First-principles data

Task: estimate the DFT-LDA result for LaPdCuSn2 (P21/m).
Answer: N(E) within ~0.2 eV of E_F 0.463 states/eV per atom